Calculated properties

Compound, Symmetry, System, Functional, Remark, Result
TiSi2C3, I-4m2, -, PBE, -, hole mass (harmonic mean over directions) 0.723 m_e; shear modulus (Hill average) 85.74 GPa; Young's modulus (Hill average) 223.7 GPa; elastic constant C11 393.7 GPa; elastic constant C12 45.54 GPa
ordered Al1.5Ga0.5S3, R3, -, LDA, -, hole mass (harmonic mean over directions) 0.644 m_e
B5P3As2, R3m, (0001) in-plane biaxial strain of +1%, LDA, -, "hole mass (harmonic mean over directions) 0.276 m_e; energy relative to the unstrained cell 3.182 meV/atom; mean in-plane stress, positive in tension 4.140 GPa"
Li3As, P6/mmm, -, PBEsol, -, hole mass (harmonic mean over directions) 0.578 m_e
SbBN2, P-3m1, -, LDA, -, hole mass (harmonic mean over directions) 0.580 m_e
matlockite PbFCl, -, at 2 GPa, AM05, doubtful, hole mass (harmonic mean over directions) 0.900 m_e
H3AlO3, P2_12_12_1, "ε_biax = +2% in the (001) plane, all other strains zero", PBE, doubtful, hole mass (harmonic mean over directions) 4.572 m_e
LaYLu2O6, P4/mmm, -, MS2, -, hole mass (harmonic mean over directions) 0.872 m_e
NaLaHfTiO6, F-43m, -, r2SCAN, doubtful, hole mass (harmonic mean over directions) 1.395 m_e
HgCl, I4/mmm, +1% biaxial strain in the (100) plane, r2SCAN, doubtful, hole mass (harmonic mean over directions) 1.410 m_e
CsCNS, Pnma, +2.4% [010]/[001] shear strain, PBEsol+D3(BJ), doubtful, hole mass (harmonic mean over directions) 2.761 m_e
MgCdZn2O4, P1, -, mBJ, -, hole mass (harmonic mean over directions) 1.308 m_e
Ge8S2Se5Te, Pm, -2% uniaxial strain along [100], rev-vdW-DF2, -, "hole mass (harmonic mean over directions) 0.493 m_e; energy relative to the unstrained cell 0.646 meV/atom; uniaxial stress, positive in tension -0.396 GPa"
In2GaP3, Imm2, uniaxially strained by +1.6% along [010], PBEsol, -, "hole mass (harmonic mean over directions) 0.144 m_e; energy relative to the unstrained cell 1.832 meV/atom; uniaxial stress, positive in tension 1.584 GPa"
GaIn3O6, R3, -, PBEsol, doubtful, hole mass (harmonic mean over directions) 1.661 m_e
KTaO3, R-3, -, LDA, -, hole mass (harmonic mean over directions) 1.971 m_e